compound; symmetry; theory; remark; result; expt.
tetragonal NiCoPd10; I4/mmm; GGA-PBEsol; -; compression modulus 205 GPa; -
monoclinic AcCsSeS; P2/m; TASK; doubtful; hole effective mass m_h* harmonically averaged over directions 0.869 m0; -
Sc4Sb3S; Cmmm; AM05+SOC; -; electronic density of states near the Fermi level (within about 0.2 eV) 0.352 states/eV per atom; -
orthorhombic AlSc2N3; Pmmn; GGA-PBEsol; without LO-TO splitting; highest Γ-point phonon frequency 710 1/cm; -
tetragonal Sc2O3; P-42_1c; r²SCAN; -; "volumetric mass density 3.208 g/cm³; mean nearest-neighbour (NN) spacing 1.999 Å; a-axis lattice constant 7.192 Å; c 5.521 Å; average distance from the Sc site to its 5 nearest neighbors 2.066 Å"; Sc2O3 (Ia-3): density 3.86 g/cm³ (calculated theoretical (pore-free) density)
NaLiGeF6; P312; GGA-PBEsol; -; "c33 43.37 GPa; c44 16.85 GPa; Poisson's ratio (Hill) 0.266; longitudinal acoustic velocity (polycrystalline average) 4.240 km/s; transverse acoustic velocity v_T in polycrystalline form 2.394 km/s; elastic Debye temperature θ_D 344.4 K"; -
orthorhombic ZrSi2C3; Pmm2; HLE17; -; computed direct band gap 1.052 eV; -
rhombohedral ZnCdLi2As2; R3m; PET-MAD-S 1.6 (machine-learned potential); -; compression modulus 54 GPa; -